Simulation summary

We ran LDA on SnSi₅C₆ (P31m) (remark: doubtful: it includes the strain energy of another functional's geometry) and found that its formation energy is -0.03 eV/atom.

We ran r2SCAN on Al₇ZnSr₂ (P4̄m2) and found that its formation energy is -0.28 eV/atom.

We ran RPA@r²SCAN on AlLaLi₂O₄ (I4̄2m) and found that its formation energy is -3.01 eV/atom.

We ran optB88-vdW on Sn₃TeSe₈ (R3̄m) (remark: doubtful: it includes the strain energy of another functional's geometry) and found that its formation energy is -0.24 eV/atom.

We ran r2SCAN on AlScIn₂O₆ (R3̄) and found that its formation energy is -2.61 eV/atom.

When NiWSi₂ (Cm) is calculated with r2SCAN, the formation energy is -0.12 eV/atom.

We ran r2SCAN on dicesium selenide (Cs₂Se) (Fm3̄m) and found that its formation energy is -1.28 eV/atom.

We ran vdW-DF2 on Ga₂Al₂YSr (Imm2) and found that its formation energy is -0.35 eV/atom.

When AlIn₅Sb₆ (R3) is calculated with SevenNet-0 (machine-learned potential), the formation energy is -0.12 eV/atom.

When Ga₅CoZr (P4/mmm) is calculated with HSE06 (remark: doubtful: it includes the strain energy of another functional's geometry), the formation energy is -0.39 eV/atom.

When Mo₃V₄Zr (P4/mmm) is calculated with HSE06 (remark: doubtful: it includes the strain energy of another functional's geometry), the formation energy is 0.02 eV/atom.

We ran vdW-DF-cx on Al₃NiNb₂ (P6₃/mmc) and found that its formation energy is -0.49 eV/atom.

When SnPtS2TeSe (C2/m) is calculated with r²SCAN+rVV10 (remark: doubtful: it includes the strain energy of another functional's geometry), the formation energy is -0.47 eV/atom.

When Al₂Cu₃Ir (Cmmm) is calculated with PBEsol, the formation energy is -0.29 eV/atom.

We ran r2SCAN on Ru₃AgYb₂Si₄ (C222) and found that its formation energy is -0.71 eV/atom.

We ran r²SCAN+SOC on Al₂CuPt₂Zr₃Mg (Amm2) (remark: doubtful: it includes the strain energy of another functional's geometry) and found that its formation energy is -0.80 eV/atom.

We ran PBEsol on AuSr₂P (Fm3̄m) and found that its formation energy is -0.89 eV/atom.

When Pb₃Se₄ (Pbam) is calculated with r²SCAN-L, the formation energy is -0.44 eV/atom.

We ran HSE06 on GaMoTi₂ (P4/mmm) and found that its formation energy is -0.42 eV/atom.

When InSc₂YN₄ (P4̄2m) is calculated with rSCAN, the formation energy is -1.36 eV/atom.

When Cu₃YAs₂ (P3̄m1) is calculated with revTPSS (remark: doubtful: it includes the strain energy of another functional's geometry), the formation energy is -0.53 eV/atom.

When Na₂KH₃F₆ (C2/m) is calculated with r²SCAN+D4, the formation energy is -2.40 eV/atom.

When ordered Mg₀.₄Zn₀.₆O (Cm) is calculated with PBEsol, the formation energy is -1.93 eV/atom.

When Ga₆InN₅As₂ (R3m) is calculated with r2SCAN, the formation energy is -0.30 eV/atom.

When half-Heusler CuMgBi (F-43m) is calculated with r2SCAN, the formation energy is -0.15 eV/atom.

We ran SCAN+rVV10 on IrNiMg₂ (Fm3̄m) and found that its formation energy is -0.31 eV/atom.

We ran r²SCAN+rVV10 on Cu₃TaTi₄ (P4/mmm) and found that its formation energy is -0.02 eV/atom.

Experimentally, SiC (phase not stated) has a formation enthalpy of -65.3 kJ/mol (298 K, marked uncertain). When carborundum (SiC) (P3m1) is calculated with LDA, the formation energy is -0.27 eV/atom.

When Zr3Ni (P4/mmm) is calculated with HSE06, the formation energy is -0.15 eV/atom.

We ran optB86b-vdW on Pb₅C₂Ge₃ (Cm) (remark: doubtful: it includes the strain energy of another functional's geometry) and found that its formation energy is 0.83 eV/atom.

When ordered Fe₂As₀.₅P₀.₅ (Imma) is calculated with optB88-vdW (remark: not the ground state; doubtful: it includes the strain energy of another functional's geometry), the formation energy is -0.17 eV/atom.

When In₂AgLa (R3m) is calculated with r2SCAN, the formation energy is -0.40 eV/atom.